First-principles data

Ti3SbO2 (P-3m1), at 3 GPa by r2SCAN => average DOS within approximately ±0.2 eV of the Fermi level 0.778 states/eV per atom
YLaO3 (#187), -0.8% biaxial strain in the (0001) plane by r2SCAN => mean atomic volume 20 Å^3/atom
PdIn (Pm-3m), -3% biaxial strain in the (111) plane by WC => average DOS within approximately ±0.2 eV of the Fermi level 0.348 states/eV per atom, mean carrier speed at the Fermi energy 10.21 10⁵ m/s
NaAlS2 (R-3m) by LDA => calculated band-gap energy 1.0 eV
W2SnS8 (#164) by vdW-DF => average DOS within approximately ±0.4 eV of the Fermi level 0.513 states/eV per atom
TiGaCr3Se8 (#160), spins parallel by LDA => net spin moment 0.7 μB per atom
Ta8V (#139) by PBEsol+DMFT => largest lasting magnetic moment of any d shell in the paramagnetic regime 0.524 μ_B, highest instantaneous on-site magnetic moment of the d electrons 1.930 μ_B, quasiparticle mass enhancement 1.095
VPO5 (#129) by rev-vdW-DF2 => optical absorption threshold at 10 per micron 2.038 eV, 589 nm reflectivity 21.86 %, real part of the complex refractive index at 589 nm 2.631, k at 589 nm 0.532, real part of the complex refractive index at 193 nm 1.802, k at 193 nm 1.084
Mo3Ti4 (#12) by SevenNet-l3i5 (machine-learned potential) => wavenumber of the lowest-lying optical phonon at the Brillouin zone centre (negative if imaginary) 108.7 cm^-1
Cu8Ag (#162), +0.5% uniaxial strain along [1-100] by GFN1-xTB (tight binding) => mean atomic volume 15 Å^3/atom
HgCd2MgS4 (#121), -0.8% uniaxial strain along [100] by r2SCAN => optical absorption threshold at 10 per micron 2.981 eV, 589 nm reflectivity 19.84 %, real part of the complex refractive index at 589 nm 2.580, k at 589 nm 0.241, real part of the complex refractive index at 193 nm 2.422, k at 193 nm 1.383
Cu8Ni2IrRu (#139) by PBEsol => ΔE_f 0.1 eV atom⁻¹